Simulation summary

compound, space group, case, theory, remark, lattice thermal conductivity κ_L at 300 K for a boundary mean free path of 20 nm [W/mK], lattice thermal conductivity κ_L at 300 K for a boundary mean free path of 100 nm [W/mK], lattice thermal conductivity κ_L at 300 K for a boundary mean free path of 1000 nm [W/mK]
3C-SiC, #216, "substitutional Pt on the C site, q = +2, n_def = 1 × 10²⁰ cm⁻³, no scattering by free carriers", HSE06 (partly with r2SCAN force constants) + T-matrix and Boltzmann transport, "the same calculation in r2SCAN missed its lab check on dopants that give free carriers; the defect's scattering is probably a little low; from a small supercell, whose images affect the defect strongly", 30.2, 67.7, 112